First-principles data

Crystal  Symmetry  System  Functional  Remark  Result
ZrS3  Cmcm  interstitial H, in the growth that favours it most  r2SCAN+rVV10 with HSE06 band edges  further charges may be stable  formation energy (charge +1, Fermi level at VBM) 0.49 eV; formation energy (charge 0, Fermi level at VBM) 1.62 eV; formation energy (charge -1, Fermi level at VBM) 2.56 eV
ZnSc2S4  No. 227  substitutional vanadium on the Zn site, growth conditions giving the lowest defect formation energy  r2SCAN with HSE06 band edges  further charges may be stable  formation energy (charge +3, Fermi level at VBM) -0.71 eV; formation energy (charge +2, Fermi level at VBM) -0.67 eV; formation energy (charge +1, Fermi level at VBM) -0.49 eV; formation energy (charge 0, Fermi level at VBM) 0.98 eV; formation energy (charge -1, Fermi level at VBM) 3.25 eV